DFT results

formula  case  theory  remark  result
adsorbed Cu cluster of 2 atoms on alpha-cristobalite SiO2 (101) having 4.9 Si-CH3 terminations per nm²  lowest form found, unreacted with the surface  rev-vdW-DF2  the same calculation in r2SCAN+rVV10 missed its lab check; a cluster changed between flat and heaped in this method  per-atom dissociation energy of the supported cluster into isolated adatoms 1.22 eV; binding energy of one atom to the rest of the adsorbed cluster, relative to an isolated adatom (positive if bound) 2.44 eV; ΔE per atom relative to bulk metal 2.12 eV; average energy per atom needed to remove all atoms of the cluster from the surface to vacuum as free atoms 1.47 eV
Cu(hfac)2 adsorbed on Cu(111)  hfac: hexafluoroacetylacetonate  detailed balance with unit sticking on rev-vdW-DF2  this method missed its lab check on binding energies  log10(k_des/s⁻¹) at 200 °C 0.3; log10(k_des/s⁻¹) at 300 °C 3.3; log10(k_des/s⁻¹) at 400 °C 5.3